At the HSEsol level, a (101) thin film of Al4Rh5Zr (about 9 Å thick (on the ordered crystal's own axes), with Ga for the outermost Al) shows an E_vac − EF of 3.79 eV. According to DFT-r2SCAN, MgTi2FeIr2Ga2 (P-4m2) has a lattice parameter along the a axis of 4.290 Å and a c lattice constant of 6.243 Å. According to r²SCAN+D3(BJ), Hf3SSe2Te3 (R3, #146) has a formation energy from the elements of -1.32 eV/atom. At the DFT-PBEsol level, Sb_{Zn} (site 1 of 4) in Zn4Hg2SeTe5 (P3m1, #156) (1 in 12) (remark: doubtful) shows an energy of substitution of 2.24 eV. According to vdW-DF2, NiPt2Fe2Mn(110) (P4/mmm, #123) (3.8 Å film) (remark: not the ground state) has a net magnetic moment μ of 1.93 μB per atom. At the BLYP level, a neutral Se-on-Te antisite (site 1 of 3) in Pb4SeTe3 (Pm) (32-atom cell, from the pure elements) (remark: doubtful: it includes the strain energy of another functional's geometry) shows a ΔEf of -0.44 eV. At the DFT-PBEsol level, a neutral Sr vacancy in Sr2PdNi3Sn4 (P-4m2) (30-atom cell, from the pure elements) shows a ΔEf of 3.50 eV. At the DFT-HSE06 level, Ga6P5Sb(010) (Cm, #8) (5.9 Å film) shows an E_vac − E_CBM of 4.65 eV. According to r²SCAN+SOC, Hf6YLa7 (Amm2, #38) (remark: doubtful: it includes the strain energy of another functional's geometry) has a formation energy from the elements of 0.17 eV/atom. According to HISS, a 2D form of ZrSSe (P2/m, #10) (1 layer) has an average electron effective mass of 0.40 m₀. At the DFT-HSE06 level, Hf_{Nb} in NbZr4C5 (I4/mmm, #139) (1 in 5) shows a N(E) within ~0.4 eV of EF of 0.152 states/eV per atom. Measurements on TiBr2 (CdI2 type, P-3m1) find a density of 4.66 g/cm³ (X-ray diffraction). According to r²SCAN+D3(BJ), TiBr2 (C2/m) has a lattice parameter along the a axis of 13.63 Å, a b lattice parameter of 3.408 Å, a c lattice constant of 6.157 Å, a density of 4.916 g cm⁻³, an average nearest-neighbor distance ⟨dNN⟩ of 2.588 Å and a lattice angle β of the conventional cell of 101.3 degrees.